First-principles data

According to r2SCAN+rVV10, a free-standing θ-Al2O3(001) slab (C2/m) with 6 cation layers (indexed on a 11.8 × 2.9 × 5.6 Å cell, bare) (remark: not checked against measurements) has an energy of the crystal that it was cut from relative to the bulk α (corundum, R-3c) phase of 76.9 meV per cation.